Simulation summary

NiIrH6 (P-1) by r²SCAN => largest atomic moment 0.36 μB, magnetisation 0.02 T, size of the spin polarisation at Fermi level 3 %, lead of parallel spins over the best other order -339 meV per magnetic atom
Li3NiMnO5 (C2) by r2SCAN+U => largest atomic moment 2.60 μB, magnetisation 0.00 T, lead of parallel spins over the best other order -13 meV per magnetic atom
CaFeN2 (I-42d) by r²SCAN => largest atomic moment 2.40 μB, magnetisation 0.00 T, size of the spin polarisation at Fermi level 0.0 %, lead of parallel spins over the best other order -397 meV per magnetic atom
In₄Ti₃ (I4/mmm) by r²SCAN => largest atomic moment 0.76 μB, magnetisation 0.00 T, size of the spin polarisation at Fermi level 0.0 %, lead of parallel spins over the best other order -4 meV per magnetic atom
Fe2RhGe (F-43m) by GGA-PBE => largest atomic moment 2.87 μB, magnetisation 1.14 T, size of the spin polarisation at Fermi level 48 %, lead of parallel spins over the best other order 104 meV per magnetic atom
chalcopyrite copper iron selenide by r2SCAN+rVV10 => largest atomic moment 3.41 μB, magnetisation 0.00 T, lead of parallel spins over the best other order -351 meV per magnetic atom
MnTiAs (Pnma) by r²SCAN => largest atomic moment 2.83 μB, magnetisation 0.55 T, size of the spin polarisation at Fermi level 49 %, lead of parallel spins over the best other order 29 meV per magnetic atom
Ti₃NiS₆ (R3̄) by r²SCAN => largest atomic moment 0.94 μB, magnetisation 0.02 T, size of the spin polarisation at Fermi level 57 %, lead of parallel spins over the best other order 13 meV per magnetic atom
Ba₃N₄ (Immm) by r2SCAN+rVV10 => largest atomic moment 0.10 μB, magnetisation 0.01 T, size of the spin polarisation at Fermi level 21 %, lead of parallel spins over the best other order 24 meV per magnetic atom
TlCrS2 (R-3m) by r2SCAN+rVV10 (remark: the magnetic order is undecided) => largest atomic moment 2.82 μB, magnetisation 0.43 T, size of the spin polarisation at Fermi level 84 %, lead of parallel spins over the best other order 2 meV per magnetic atom [experimental value: TlCrS2 (phase not stated): saturation moment per atom 0.497 μB (powder, 3 K)]
IrCr₆Si (Pm3̄) by r²SCAN => largest atomic moment 2.19 μB, magnetisation 0.00 T, size of the spin polarisation at Fermi level 0.0 %, lead of parallel spins over the best other order -83 meV per magnetic atom
La₃BN (P3m1) by r2SCAN+rVV10 (remark: the magnetic order is undecided) => largest atomic moment 0.44 μB, magnetisation 0.00 T, size of the spin polarisation at Fermi level 0.0 %, lead of parallel spins over the best other order -1 meV per magnetic atom
In₃Pa (Pm3̄m) by r²SCAN => largest atomic moment 1.12 μB, magnetisation 0.00 T, size of the spin polarisation at Fermi level 0.0 %, lead of parallel spins over the best other order -30.6 meV per magnetic atom
Rh₄Ru₂Zr₃B₆ (P1) by r²SCAN (remark: the magnetic order is undecided) => largest atomic moment 0.12 μB, magnetisation 0.02 T, size of the spin polarisation at Fermi level 4 %, lead of parallel spins over the best other order 0.0 meV per magnetic atom
Co₉WTi₂ (R3m) by r²SCAN => largest atomic moment 1.41 μB, magnetisation 0.60 T, size of the spin polarisation at Fermi level 53 %
pyrophanite (manganese titanate) (R3̄) by r2SCAN+U => largest atomic moment 4.15 μB, magnetisation 0.00 T, lead of parallel spins over the best other order -29 meV per magnetic atom [experimental value: ordered moment 4.6 μB (for Mn, neutron diffraction)]
OsNiLi₂H₆ (Fm3̄m) by r²SCAN => largest atomic moment 1.06 μB, magnetisation 0.00 T, lead of parallel spins over the best other order -280 meV per magnetic atom
FeMoTa₂ (Fm3̄m) by r²SCAN => largest atomic moment 1.32 μB, magnetisation 0.00 T, size of the spin polarisation at Fermi level 0.0 %, lead of parallel spins over the best other order -41 meV per magnetic atom
FeCuLa₂O₆ (I4/m) by r2SCAN+U => largest atomic moment 3.74 μB, magnetisation 0.30 T, lead of parallel spins over the best other order 119 meV per magnetic atom
AlGaCr₄Lu₂ (R3̄m) by r2SCAN+rVV10 => largest atomic moment 3.69 μB, magnetisation 0.00 T, lead of parallel spins over the best other order -633 meV per magnetic atom
Co₃Hf (Pm3̄m) by r²SCAN => largest atomic moment 1.21 μB, magnetisation 0.64 T, size of the spin polarisation at Fermi level 94 %, lead of parallel spins over the best other order 60 meV per magnetic atom [experimental value: Co3Hf (C15, Fd-3m): saturation moment per atom 0.09 μB]
PtTi₂Sc (P4₂/mmc) by r²SCAN (remark: the magnetic order is undecided) => largest atomic moment 0.42 μB, magnetisation 0.21 T, size of the spin polarisation at Fermi level 5 %, lead of parallel spins over the best other order 0.0 meV per magnetic atom
AlYb₃N (Pm3̄m) by r²SCAN (remark: the magnetic order is undecided) => largest atomic moment 0.44 μB, magnetisation 0.00 T, size of the spin polarisation at Fermi level 0.0 %, lead of parallel spins over the best other order -3 meV per magnetic atom
Be₃NiTi₂ (R3̄m) by r²SCAN => largest atomic moment 0.74 μB, magnetisation 0.35 T, size of the spin polarisation at Fermi level 28 %, lead of parallel spins over the best other order 32 meV per magnetic atom
ULi₃O₄ (Pm3̄m) by r2SCAN+U => largest atomic moment 0.92 μB, magnetisation 0.00 T, lead of parallel spins over the best other order -13.4 meV per magnetic atom
AlMnTcLu (F4̄3m) by GGA-PBE => largest atomic moment 3.15 μB, magnetisation 0.00 T, size of the spin polarisation at Fermi level 0.0 %, lead of parallel spins over the best other order -33 meV per magnetic atom
SnNiF₆ (R3̄) by r2SCAN+U => largest atomic moment 1.76 μB, magnetisation 0.00 T, lead of parallel spins over the best other order -1 meV per magnetic atom
K₂Cs₆O (I4/mmm) by r2SCAN+rVV10 => largest atomic moment 0.03 μB, magnetisation 0.02 T, size of the spin polarisation at Fermi level 14 %
Be₂NiCo₂B (Cmcm) by r²SCAN (remark: the magnetic order is undecided) => largest atomic moment 1.74 μB, magnetisation 0.00 T, size of the spin polarisation at Fermi level 0.0 %, lead of parallel spins over the best other order -2 meV per magnetic atom
NiLi₃H (Pm3̄m) by r²SCAN => largest atomic moment 0.70 μB, magnetisation 0.01 T, size of the spin polarisation at Fermi level 58 %, lead of parallel spins over the best other order 19 meV per magnetic atom
MnTiGe (Pnma) by r²SCAN => largest atomic moment 3.25 μB, magnetisation 0.00 T, size of the spin polarisation at Fermi level 0.0 %, lead of parallel spins over the best other order -48 meV per magnetic atom
WMnLi₂O₆ (R3) by r2SCAN+U => largest atomic moment 2.53 μB, magnetisation 0.00 T, lead of parallel spins over the best other order -2 meV per magnetic atom